Computed values

| Compound | Space group | Functional | Bulk modulus [GPa] |
|---|---|---|---|
| WTiN | Cm | PET-MAD-S 1.6 (machine-learned potential) | 259 |
| Sn2KSiP3 | Pmc21 | PET-OMAD-S (machine-learned potential) | 21 |